Computed values

We ran hybrid DFT (HSE06) on Fe₃Co₄ (space group R3, #146) (remark: doubtful: it includes the strain energy of another functional's geometry) and found that its formation energy is -0.11 eV per atom.

We ran DFT (PBEsol) on CaYCo₂Al (space group Imm2, #44) and found that its formation energy is -0.20 eV per atom.